[r²SCAN+rVV10] Cs2RbPtO2 (Pnnm): effective electron mass in the a direction = 6.4 m₀, m_e* along c = 9.0 m₀
[r²SCAN+rVV10] K2PtTeS (Imm2): effective electron mass in the a direction = 0.30 m₀, m_e* along c = 0.48 m₀, electron effective mass m_e* along the b direction = 14 m₀
[r²SCAN+rVV10] K2ThBr2Cl4 (I4/mmm): m_e* in the ab plane = 9.1 m₀, m_e* along c = 8.9 m₀
[r²SCAN+rVV10] (H3O)2C2O2N8 (C2/m): effective mass of electrons at an angle of 9° to the crystallographic a axis = 1.4 m₀, electron effective mass at 9° from c* = 3.5 m₀, electron effective mass m_e* along the b direction = 4.0 m₀
[r²SCAN+rVV10] Cs2CoPd2Se4 (Fmmm): effective electron mass in the a direction = 0.55 m₀, electron effective mass m_e* along the b direction = 2.1 m₀, m_e* along c = 3.5 m₀
[r²SCAN+U] Rb3WI2F6 (C2/m): m_e* along c = 16 m₀
[r²SCAN+U] FeScO3 (P63/mmc): m_e* in the ab plane = 2.0 m₀
[r²SCAN+rVV10] K4Tb3YS8 (R-3m): m_e* in the ab plane = 0.51 m₀, m_e* along c = 0.73 m₀
[r²SCAN+U+rVV10] NaFeBr3 (Ama2): effective electron mass in the a direction = 12 m₀, electron effective mass m_e* along the b direction = 26 m₀
[r2SCAN] Cs3PdH5 (P4/mbm): m_e* in the ab plane = 1.0 m₀, m_e* along c = 0.73 m₀
[r2SCAN] Cs2TlSbF6 (R3): m_e* in the ab plane = 0.81 m₀, m_e* along c = 0.80 m₀
[r²SCAN+U] FeHfTaO6 (P42nm): m_e* in the ab plane = 20 m₀, m_e* along c = 7.6 m₀
[r2SCAN] Ca2GeS4 (Ama2): m_e* along c = 0.50 m₀, effective electron mass in the a direction = 0.67 m₀, electron effective mass m_e* along the b direction = 0.74 m₀
[r2SCAN] Ag2ClF2 (Fddd): electron effective mass m_e* along the b direction = 1.6 m₀, effective electron mass in the a direction = 1.8 m₀, m_e* along c = 4.8 m₀
[r²SCAN+U] Rb3BaMn2F9 (P-3m1): m_e* in the ab plane = 0.56 m₀, m_e* along c = 0.59 m₀
[r²SCAN+U] Ba5Co5O13F (Cc): electron effective mass m_e* along the b direction = 4.1 m₀, effective electron mass in the a direction = 5.9 m₀